Calculated properties

yttrium-doped Hf0.5Zr0.5O2 in the polar Pca2_1 phase, Y on 12.5% of cation sites with compensating V_O on 3.12% of O sites, (001) film with ε_xx = ε_yy = 0% in the film plane, one Hf14Zr14Y4O62 SQS supercell, all polar units switched together via the tetragonal phase by HSE06 on r²SCAN+rVV10 geometries (remark: not checked against measurements; the reversed state isn't stable) -> barrier to reach the tetragonal phase 24.9 meV per formula unit